M-phase (P21/c) Hf0.5Zr0.5O2 (-111) film with 6 layers of metal ions and vacuum on both sides, Hf and Zr in alternate planes, bare, doped with 1 Ca for Hf and 1 O vacancy per 44 Å² cell, dopants in the second cation layer by r²SCAN+rVV10 (remark: not checked against measurements; includes a move of the O vacancy to the surface) => average ECN of Ca 6.7, average length of the bonds formed by calcium 2.321 Å, average q_Bader(Ca) 1.58 e, d_min(Ca–V_O) 4.82 Å, avg. bond-vector change (far from dopants) 0.04 Å